{"compound": "hydrogenated amorphous silicon carbide (SiC:H) with 42% H (modelled as Si40C44H60)", "system": "reaction Si-C + H2S → Si-SH + H-C of one molecule with one Si-C bond, at one 1.89 Å bond picked for a low product, with the attacked Si bonded to 4 C, and the leaving C to 1 H and 3 Si at angles of 84°, 113° and 116° to the bond, with the molecule beside it, before it reacts", "method": "r2SCAN+rVV10", "remark": "the glass is a bond-switching model", "Si···C separation of the attacked centre and the leaving atom [Å]": 1.89, "Si(attacked)–S(molecule) distance [Å]": 5.86, "d(S_molecule–H_transferred) [Å]": 1.34, "distance between the leaving C and the transferred H [Å]": 6.68}
{"compound": "low quartz (SiO₂)", "system": "Ge_Si-Ga_Si complex, charge 0, spin 1/2, about C1 symmetry, nucleus: O with 1 Si at 1.60 Å and 1 Ga at 1.78 Å, 2.75 Å from the atom with the most spin", "method": "HSE06", "remark": "HSE06, which gave the structure, may spread the hole too far", "¹⁷O isotropic hyperfine coupling constant [MHz]": -10.3, "uniaxial hyperfine constant b of the oxygen-17 nucleus (A∥ = a + 2b) [MHz]": -9.48, "¹⁷O CQ [MHz]": -4.76, "EFG asymmetry parameter η": 0.26, "N↑ − N↓ in the atom's Voronoi cell [electrons]": 0.052, "local s-channel spin population (PAW-sphere projection) [electrons]": 0.002}
{"compound": "the aqueous cleavage of the Si-N bond of Si(OSi(OH)3)(OH)2-NHSiH3 (a cluster model of nitride with silica on it) by OH⁻ with N(CH3)4⁺", "system": "3 further explicit waters, etchant at 1 mol/L, its parts already together, associative path", "method": "PBE0-D3(BJ)/SMD//B3LYP-D4", "remark": "this method missed its lab check; the change with temperature is unreliable; ωB97M-V's Si-N barriers are far below those from measured etch rates", "base-10 logarithm of the per-bond Eyring rate in s⁻¹ at 80 °C and a pre-associated etchant concentration of 1 mol L⁻¹": 5.1}
{"compound": "V_O near the HfO₂/InP(001) interface (In-terminated InP)", "system": "3.3 Å into the amorphous HfO2 from interface 1, the upper cation-terminated (001) face of InP against HfO2, at a site bonded to 4 Hf", "method": "HISS", "remark": "one site in one model; not converged with the cell's size; a lower structure may be missing; the same calculation in HSE06 missed its lab check", "effective correlation energy U_eff at charge state +1 [eV]": -2.85}
{"compound": "adsorbate-free Co(0001) surface", "system": "ordered monolayer of the alkyne C8H6 (R-C≡CH → RCC* + ½ H2, R = phenyl), 2-molecule cell, 3.81 molecules/nm²", "method": "optB88-vdW on rev-vdW-DF2 geometries", "remark": "not checked against measurements", "SAM formation energy per molecule vs the unfunctionalized surface and gas-phase precursor (negative if exothermic) [eV]": -2.35}
{"compound": "6-atom Zn cluster on the Rh(111) surface", "system": "minimum-energy configuration found, non-reacted with the surface", "method": "r2SCAN+rVV10", "remark": "this method missed its lab check; a larger cell may hold a lower, longer shape; the program warned about an electronic state; the slab's magnetism may be an artefact", "energy released per atom when isolated adatoms aggregate into the cluster (positive if exothermic) [eV]": 0.20, "energy required to detach a single atom from the cluster onto the bare surface as an isolated adatom [eV]": 0.41, "energy per metal atom referenced to the bulk phase of the metal [eV]": -0.62, "per-atom atomization energy of the supported cluster, to free atoms and the bare surface [eV]": 2.30, "fragmentation energy into adsorbed clusters of 4 and 2 atoms [eV]": 0.65, "fragmentation energy into adsorbed clusters of 3 and 3 atoms [eV]": 0.55}
{"compound": "H diffusion along the Σ11 symmetric tilt grain boundary of fcc Au with boundary plane (113) and tilt axis [1-10]", "method": "RPBE", "remark": "the same calculation in r2SCAN missed its lab check", "segregation energy from the Au lattice interior, most stable bulk site as reference (negative = stable segregation) [eV]": -0.21}
{"compound": "short-circuited Ru(0001)/Pca2_1-Hf₀.₅Zr₀.₅O₂(111)/Ru(0001) heterostructure", "system": "6 cation planes thick, ordered alloy, hcp Ru strained to fit the film, abrupt single-domain model, polarization counted from cubic fluorite, with Sr in place of all the outermost cations and 1 O removed for each outermost cation at its top interface, polarized toward the top interface", "method": "PBEsol with a finer k-mesh on r2SCAN+rVV10 geometries", "remark": "the same calculation in HSE06 missed its lab check; rough, as the potential in the film isn't linear", "electron Schottky barrier height with polarization pointing away from the interface [eV]": 1.42, "EC − EF at the interface that the polarisation points towards [eV]": 2.41, "hole Schottky barrier height with polarization pointing away from the interface [eV]": 2.68, "hole barrier Φh at the interface with positive bound polarization charge [eV]": 1.69}
{"compound": "cubic Y₂O₃", "space_group": "Ia-3", "system": "Ca_Y center, Y site type: 6 × O at mean 2.28 Å, spin polarization 1 μB at q = 0 and 0 μB at q = -1", "method": "HSE06", "remark": "the same atoms are lower as another defect; from an extrapolated curve; such values missed their lab check", "reorganisation energy λ for q = 0, starting at the q = -1 equilibrium geometry [eV]": 1.00, "Huang–Rhys factor on the q = 0 potential energy surface, starting from the q = -1 structure": 28}
{"compound": "cyclo[CH(O)CHCH₂CH₂CHCH]* + O* → cyclo[CH(O)CHCHCH₂CHCH]* + OH* on Ir(100)", "method": "harmonic transition-state theory on RPBE//rev-vdW-DF2", "log10 of the forward rate constant in site⁻¹ s⁻¹ at 200 °C and unit coverages": 2.2, "log10 of the forward rate constant in site⁻¹ s⁻¹ at 300 °C and unit coverages": 4.0, "log10 of the forward rate constant in site⁻¹ s⁻¹ at 400 °C and unit coverages": 5.3, "log10 of the site-normalized backward rate constant in s⁻¹ at unit coverages, 300 °C": 0.0}
{"compound": "bare a-Al₂O₃ surface", "system": "C atom (in C4H12NSi; bonded to 3 H and Si; one of 2 alike) of reacted SiMe3(NMe2) (split into C4H12NSi (on Al and O) and CH3 (on Al)), surface coverage 0.90 nm⁻²", "method": "PBEsol ΔSCF on r2SCAN+rVV10 geometries", "remark": "not checked against measurements; one small patch, and a learned potential made the glass; other products may be lower", "C 1s core-level shift relative to C bonded to 3 H and one Si in gas-phase SiMe3(NMe2) [eV]": 0.50}
{"compound": "ordered Hf₀.₅Zr₀.₅O₂", "space_group": "P-1", "system": "Re_Zr center, chemically ordered alloy", "method": "r²SCAN", "shortest Re–O bond length, q = -3 [Å]": 2.07, "displacement of Re from the lattice site in charge state -3 [Å]": 0.69, "shortest Re–O bond length, q = -4 [Å]": 2.03, "displacement of Re from the lattice site in charge state -4 [Å]": 0.58, "shortest Re–O bond length, q = -5 [Å]": 2.08, "displacement of Re from the lattice site in charge state -5 [Å]": 0.61}
{"compound": "bare GaP(110)", "system": "reaction As (adatom) + P (top layer) → As (top layer) + P (adatom) (an adatom's exchange into the top layer), surface supercell of 1.25 nm²", "method": "rev-vdW-DF2//r2SCAN+rVV10", "remark": "not checked against measurements", "ΔE‡ [eV]": 0.87, "barrier for the reverse reaction [eV]": 0.57}
{"compound": "wurtzite AlN", "space_group": "P63mc", "system": "Hf on Al's site next to a vacancy of N, net spin 1 μB at charge +1 and 2 μB at charge 0", "method": "DD-r2SCAN", "remark": "such values missed their lab check", "vertical transition energy for radiative electron capture, initial charge state +1 [eV]": 2.07, "E_opt (vertical), electron photoionization to the conduction band from charge 0 [eV]": 3.61, "vertical optical emission energy, defect to valence band, charge 0 before capture [eV]": 3.03, "Franck-Condon photoionization energy for hole release from charge +1 [eV]": 4.58}
{"compound": "F-terminated m-ZrO₂(-111) (18.0 F nm⁻²)", "system": "ligand transfer F* + AlCl(CH3)2 → Cl* + AlF(CH3)2, which hands Cl to a top Zr atom (originally bonded to 5 F and 3 O; already with 2 Cl in place of as many F), cell area 1.33 nm²", "method": "HSE06-D3(BJ)//r2SCAN+rVV10", "remark": "not checked against measurements; the starting surface has a lower form; the surface is metastable, as it has a lower form", "relative energy of the most stable bound configuration found, referenced to the separated reactants [eV]": -1.88}
{"compound": "layered hexagonal (held flat) GaN with Mg on 16.7% of the cation sites and Zr on 16.7% of the cation sites", "system": "clamped to the wurtzite phase's (0001) plane at 0% biaxial strain, one quasi-random Ga32Mg8Zr8N48 cell", "method": "LDA", "remark": "not checked against measurements", "energy difference from the wurtzite film, E − E_film(wurtzite) [meV per formula unit]": 325.9}
{"compound": "amorphous-phase In₂O₃", "system": "In atom (bonded to 5 O; to 6 O without the defect; 2.55 Å from the defect) at an O vacancy holding one H (charge +1; as H on metal; the missing O was bonded to 4 In; nearest metals In at 2.2 Å, In at 2.3 Å, In at 2.3 Å, In at 2.6 Å and In at 3.9 Å)", "method": "r²SCAN", "remark": "not checked against measurements; a learned potential made the glass; without the cell's charged background, about 0.2 eV higher per unit of positive charge; with the core hole its sign may differ", "In 1s binding energy shift in the initial-state approximation, relative to the In mean in the pristine film [eV]": 0.49, "initial-state chemical shift of the In 1s XPS binding energy from the same atom's defect-free value [eV]": 0.29}
{"compound": "bare NiAl(110)", "system": "intact adsorbed EtNH2, coverage 1.08 per nm²", "method": "r2SCAN on r2SCAN+rVV10 geometries", "electron work function (EWF) with adsorbate [eV]": 3.59}
{"compound": "ZrO₂/SiO₂ gate stack on Si(001)", "system": "Si atom (bonded to 2 O at 1.63 to 1.64 Å and 2 Si at 2.32 to 2.37 Å; 4.4 Å from the defect's centre; 0.5 Å into the Si from the Si/SiO2 interface at the channel's upper face) at interstitial H (charge +1; 1.0 Å into the amorphous SiO2 from the Si/SiO2 interface at the channel's upper face) in a stack", "method": "r2SCAN ΔSCF on HSE06 geometries", "remark": "atoms' shifts narrowly missed their lab check; one small model of the interface; the frozen core made Si's shifts 12% too large in test molecules", "Si 2p XPS chemical shift from the mean binding energy inside the defect-free silicon [eV]": 1.96}
{"compound": "amorphous In-Ga-Zn oxide (In:Ga:Zn = 1:3:6)", "system": "hydroxyl's O at interstitial H (charge +1)", "method": "HSE06 ΔSCF on r2SCAN geometries", "remark": "a learned potential made the glass; without the cell's charged background, about 0.2 eV higher per unit of positive charge; some sites aren't minima in HSE06; some sites include a lasting rearrangement of the glass", "O 1s ⟨ΔEb⟩ over 31 sites (zero at the mean O binding energy of the film without defects) [eV]": 1.47, "minimum ΔEB(O 1s) over 31 sites, referenced to the mean for O in the defect-free film [eV]": 0.47, "O 1s binding energy minus its mean over O atoms in the defect-free film, highest of 31 sites [eV]": 2.64, "average O 1s binding energy of the 7 sites bonded to 1 Ga and 1 Zn minus the average for O in the defect-free film [eV]": 1.54, "average O 1s binding energy of the 3 sites bonded to 1 Ga and 2 Zn minus the average for O in the defect-free film [eV]": 1.78, "average O 1s binding energy of the 3 sites bonded to 1 In and 1 Zn minus the average for O in the defect-free film [eV]": 1.01}
{"compound": "Cr at the Σ13 (510)[001] symmetric tilt grain boundary in bcc Mo", "system": "one impurity atom per 0.76 nm²", "method": "PBEsol", "remark": "only its sign in r2SCAN was checked against measurements", "free-surface minus interface segregation energy per solute atom (Rice-Wang, negative = embrittling), with the solute at its as-cleaved surface site [eV]": 0.39}
{"compound": "HfO2", "space_group": "Pca21", "system": "In on Hf's site, charge 0, spin 1/2, about C1 symmetry, nucleus: O with 2 Hf at 2.04 to 2.14 Å, 1 O at 2.32 Å and 1 In at 2.47 Å, with the most spin", "method": "HSE06", "remark": "a lower, rearranged state exists; the electron may be partly the host's own", "p-orbital spin population in the atom's PAW sphere [electrons]": 0.456}
{"compound": "hexagonal La₂O₃", "space_group": "P-3m1", "system": "Cr_La center, overall spin moment 3 μB when the defect charge is 0, 4 μB when it is -1", "method": "DD-r2SCAN", "remark": "one vibration describes it poorly; the host also self-traps holes; such barriers missed their lab check, and real ones can be far lower", "Marcus activation energy for hole capture by the defect in charge state -1 [eV]": 0.32}
{"compound": "MoP", "space_group": "P-6m2", "system": "freestanding [10-10]-oriented nanowire, 1.66 nm in diameter,, 84 atoms/cell, cell formula Mo₄₂P₄₂, 300 K, I ∥ wire axis", "method": "PBEsol on rescaled r2SCAN geometries", "remark": "not checked against measurements; functionals differ widely on its moments", "conductance in the ballistic limit [G₀]": 5.49, "ballistic conductance per unit area [×10¹⁵ S/m²]": 0.200, "ballistic conductance per area normalized to the bulk value": 0.322, "conductivity relative to bulk at the same constant relaxation time": 0.0545}